Computed values

compound, symmetry, case, theory, result
Sc₃SiSe, P2₁/m, "(100)-oriented surface, film thickness 14.9 Å", r2SCAN, density of states N(E) averaged over approximately E_F ± 0.2 eV 0.865 states/eV per atom
Mg4In2N, I41/amd, "(110) surface, 4.6 Å film", HSE06, density of states N(E) averaged over approximately E_F ± 0.2 eV 0.248 states/eV per atom
Nb6Mo5Pt, Immm, "(001) surface, 6.8 Å film", PBEsol, density of states N(E) averaged over approximately E_F ± 0.2 eV 1.193 states/eV per atom
La₂PtAl, R3m, "(112̄0)-oriented surface, film thickness 13.6 Å", optPBE-vdW, density of states N(E) averaged over approximately E_F ± 0.2 eV 0.971 states/eV per atom
FeAs₄, C2/m, "(001)-oriented surface, film thickness 13.9 Å", r2SCAN, density of states N(E) averaged over approximately E_F ± 0.2 eV 0.351 states/eV per atom
RhNiSi₄, R3̄m, "(112̄0)-oriented surface, film thickness 7.8 Å", r2SCAN, density of states N(E) averaged over approximately E_F ± 0.2 eV 0.351 states/eV per atom
Hf₃Cu₄Si₂, P6̄2m, "(101̄0)-oriented surface, film thickness 21.6 Å", r2SCAN, density of states N(E) averaged over approximately E_F ± 0.2 eV 0.410 states/eV per atom
CoNi2, -, "(001) film, about 10 Å thick, with Ru for the outermost Ni", PBEsol, density of states N(E) averaged over approximately E_F ± 0.2 eV 1.313 states/eV per atom; spin polarisation near the Fermi level -51.22 %; maximum atom-resolved spin moment 1.756 Bohr magnetons
ZrIrP, Pnma, "(100)-oriented surface, film thickness 16.2 Å", HSE06, density of states N(E) averaged over approximately E_F ± 0.2 eV 0.139 states/eV per atom
Y₄AsTe₃, I4/mmm, -, r2SCAN+SOC, density of states N(E) averaged over approximately E_F ± 0.2 eV 0.413 states/eV per atom
Hf₂ZrIn₃, -, "(010) thin film, thickness ≈ 13 Å, indexed as {110} in the underlying tetragonal cell, Cd substituted for the outermost In", rMS-RPBEl, density of states N(E) averaged over approximately E_F ± 0.2 eV 0.857 states/eV per atom
TaNbGe, Pnma, "(001)-oriented surface, film thickness 8.4 Å", HSE06, density of states N(E) averaged over approximately E_F ± 0.2 eV 0.342 states/eV per atom
Ta₃Pd, Cmmm, -, mBEEF, density of states N(E) averaged over approximately E_F ± 0.2 eV 0.927 states/eV per atom; mean Fermi velocity ⟨v_F⟩ 4.194 10⁵ m/s
NbIr₂Cu, I4/mmm, -, vdW-DF3-opt1, density of states N(E) averaged over approximately E_F ± 0.2 eV 0.569 states/eV per atom; mean Fermi velocity ⟨v_F⟩ 5.062 10⁵ m/s
MgTi4N5, Immm, "(001) surface, 7.5 Å film", HISS, density of states N(E) averaged over approximately E_F ± 0.2 eV 0.322 states/eV per atom
V2NiSi2, C2/m, -, HSE03, density of states N(E) averaged over approximately E_F ± 0.2 eV 0.317 states/eV per atom